Computed values

At2Br [C2], two-dimensional crystal, 3 layers by LDA → electron affinity χ 5.50 eV
Nb2Ti5HfN8 [I4/mmm] by PBEsol → density of states N(E) averaged over approximately EF ± 0.4 eV 0.428 states/eV per atom, G_Hill 193.8 GPa, polycrystalline Young's modulus (Hill) 479.6 GPa, C11 546.8 GPa, C12 242.5 GPa, C13 120.7 GPa